rock-salt SnAs (Fm-3m), at 1 GPa
functional: PBE+D3(BJ)
electronic density of states near the Fermi level (within about 0.2 eV): 0.308 states/eV per atom
average band velocity magnitude at EF: 15.14 10⁵ m/s

Ni2RuCo (C2/m, monoclinic)
functional: DFT-PBE
electronic density of states near the Fermi level (within about 0.2 eV): 1.522 states/eV per atom
average band velocity magnitude at EF: 2.448 10⁵ m/s
spin polarization P close to the Fermi level: -20.21 %
maximum local spin moment: 1.430 μB

Sn2Pd2Cu3Ag (R3m, rhombohedral), lattice parameters set to AgCu3Ni2Sn2 values
functional: DFT-PBEsol
electronic density of states near the Fermi level (within about 0.2 eV): 0.306 states/eV per atom

bcc elemental rubidium
functional: vdW-DF
electronic density of states near the Fermi level (within about 0.2 eV): 0.778 states/eV per atom
average band velocity magnitude at EF: 7.959 10⁵ m/s